{"formula": "wurtzite GaN", "sg": "P6_3mc, #186", "case": "tungsten in an interstitial position, most stable configuration of each charge state", "xc": "HSE06 hybrid DFT", "remark": "not checked against measurements", "ΔE_f (q = +4, E_F = E_VBM) at a hydrostatic volume change ΔV/V_0 = -1.5% [meV]": 420, "ΔE_f (q = +4, E_F = E_VBM) at a hydrostatic volume change ΔV/V_0 = +1.5% [meV]": -411, "E_form(ε_biax = -2%) − E_form(ε_biax = 0), (001) plane, q = +4, E_F = E_V [meV]": 1196, "E_form(ε_biax = +2%) − E_form(ε_biax = 0), (001) plane, q = +4, E_F = E_V [meV]": -644, "formation energy at -1% strain under [100] uniaxial stress relative to the unstrained crystal, charge state +4, energetically most favourable orientation, Fermi level at the valence band maximum [meV]": 344, "formation energy at +1% strain under [100] uniaxial stress relative to the unstrained crystal, charge state +4, energetically most favourable orientation, Fermi level at the valence band maximum [meV]": -72}
{"formula": "reaction RhH(PF3)4* → RhH(PF3)3* + PF3* on Si-terminated MnP-type RhSi(011) (axes b < a < c) precovered with 5.1 I per nm²", "case": "supercell area of 1.58 nm²", "xc": "harmonic transition-state theory on rev-vdW-DF2", "remark": "this method missed its lab check on clean surfaces' barriers; the layer rearranges into a higher form than its reference, and a lower one may exist; the search may have missed a lower arrangement of the layer; may be too fast, as any rise to the separated fragments isn't counted", "log10(k_f/s⁻¹) at 200 °C": 1.5, "log10(k_f/s⁻¹) at 300 °C": 3.4, "log10(k_f/s⁻¹) at 400 °C": 4.8, "log10 of the probability of reaction per impinging gas molecule at 300 °C, provided the layer does not block it": -11.1}